Computed values

1. orthorhombic MnFe2Pd4Pt5 [Pmm2], +2% uniaxial strain along [010], other dimensions held: CHGNet 0.3.0 (machine-learned potential) elastic strain energy 3.056 meV per atom, σ (uniaxial, tension positive) 3.228 GPa
2. hexagonal SiGe [P6_3/mmc]: r²SCAN cell volume per atom 17.9 Å³ per atom
3. cubic SrPb3 [Pm-3m]: SevenNet-0 (machine-learned potential) lowest q = 0 optical phonon frequency ν_opt (minus sign if imaginary) 17.64 cm^-1
4. trigonal InGa2Sb3 [P3m1]: GGA-PBEsol crystallographic density D_x 5.606 g cm⁻³, average nearest-neighbour interatomic distance 2.681 Å, lattice constant a 4.406 Å, c-axis lattice parameter 21.83 Å, average distance from the Sb site to its 4 nearest neighbors 2.710 Å
5. cubic ZnGd [Pm-3m]: DFT-LDA formation energy per atom -0.35 eV per atom
6. rhombohedral Cu3TeS3Cl [R3m], +0.5% biaxial strain in the (11-20) plane: GGA-PBE elastic strain energy 0.309 meV per atom, mean in-plane normal stress in the tension-positive convention 0.478 GPa
7. orthorhombic TiSi [Cmmm], -3% uniaxial strain along [001]: GGA-PBEsol lowest q = 0 optical phonon frequency ν_opt (minus sign if imaginary) 162.1 cm^-1
8. AuInCr4Se8 [F-43m]: r²SCAN (remark: doubtful: it includes the strain energy of another functional's geometry) formation energy per atom -0.73 eV per atom
9. monoclinic NaRb3H4 [C2]: GGA-PBE formation energy per atom -0.13 eV per atom
10. hexagonal LiAuS [P6_3/mmc]: GGA-PBEsol (remark: without LO-TO splitting) highest-frequency Γ mode without LO–TO splitting 235 cm^-1
11. cubic Li2TlIn [F-43m]: PET-OMat-S (machine-learned potential) (remark: without LO-TO splitting) highest-frequency Γ mode without LO–TO splitting 220 cm^-1
12. trigonal TaHf2C2Si [P3m1]: PET-OMat-S (machine-learned potential) bulk modulus K 200 GPa
13. HfTi3O8 [Cmmm]: DFT-LDA calculated VBM–CBM gap 1.15 eV
14. monoclinic HfZr4C2N3 [Cm], -2.4% biaxial strain in the (001) plane: GGA-PBE DOS within ~0.2 eV of E_F 0.243 states/eV per atom, elastic strain energy 25.25 meV per atom, mean in-plane normal stress in the tension-positive convention -14.10 GPa
15. tetragonal TiTaRuCo [P4mm]: DFT-LDA (remark: doubtful) cell volume per atom 13.7 Å³ per atom
16. monoclinic W4S3Se4Te [Cm], +1.6% uniaxial strain along [010]: PET-OMAD-S+D3(BJ) (machine-learned potential) elastic strain energy 2.821 meV per atom, σ (uniaxial, tension positive) 3.073 GPa
17. MnNi2 [P-3m1]: GGA-PBE lowest q = 0 optical phonon frequency ν_opt (minus sign if imaginary) 127.6 cm^-1
18. orthorhombic HfMoNb2N4 [Pmm2]: PET-MAD-S 1.6 (machine-learned potential) bulk modulus K 246 GPa
19. β-HGaO2: r²SCAN (remark: doubtful) hole conductivity effective mass (directional harmonic mean) 1.182 m₀
20. SnGe6Pb [Pm], -2% biaxial strain in the (100) plane: GGA-PBE lattice constant a 7.459 Å, unit cell dimension b 4.182 Å, c-axis lattice parameter 7.303 Å, crystallographic density D_x 5.868 g cm⁻³, average nearest-neighbour interatomic distance 2.531 Å, shortest bond length from Pb to its first coordination sphere 2.671 Å
21. HgZnS2 [P3m1]: GGA-PBEsol m_e* 0.06 m₀
22. rhombohedral GeScInTe4 [R3m]: rev-vdW-DF2 cell volume per atom 29.7 Å³ per atom
23. orthorhombic TaW2O8 [Cmmm]: PW91 cell volume per atom 11.9 Å³ per atom
24. orthorhombic Ba2OI2 [Ibam], -0.75% biaxial strain in the (001) plane: PET-MAD-S 1.6 (machine-learned potential) cell volume per atom 35.9 Å³ per atom
25. rhombohedral CrMoC2 [R-3m]: SevenNet-l3i5 (machine-learned potential) G_H 94.40 GPa, E_VRH 258.1 GPa, elastic modulus C11 462.9 GPa, elastic modulus C12 263.2 GPa, elastic modulus C13 273.5 GPa, elastic modulus C33 379.7 GPa
26. monoclinic Si2CO6 [C2], +1% uniaxial strain along [010]: SevenNet-l3i5 (machine-learned potential) cell volume per atom 10.8 Å³ per atom
27. SnGe2Si3N8 [Pm], +2.4% biaxial strain in the (010) plane: PET-MAD-S 1.6 (machine-learned potential) elastic strain energy 16.77 meV per atom, mean in-plane normal stress in the tension-positive convention 9.275 GPa
28. orthorhombic TiGeO4 [Cmmm]: HSE calculated lowest direct bandgap 2.703 eV
29. hexagonal HgBr [P6_3mc]: DFT-LDA total-energy difference E − E_I4/mmm 359.3 meV per atom
30. WMoSe4 [P-6m2], -3.6% biaxial strain in the (0001) plane, other dimensions held: GFN1-xTB (tight binding) (remark: doubtful: it relaxed to a cell whose proportions differ from the given one's by over 8%) elastic strain energy 29.95 meV per atom, mean in-plane normal stress in the tension-positive convention -7.402 GPa
31. hexagonal FeTaS4 [P-6m2], +3% biaxial strain in the (0001) plane, other dimensions held: PBE+D3(BJ) net magnetic moment μ 0.26 μB/atom
32. orthorhombic NbW2Si6 [Fmmm], -1% uniaxial strain along [001]: CHGNet 0.3.0 (machine-learned potential) elastic strain energy 0.508 meV per atom, σ (uniaxial, tension positive) -1.118 GPa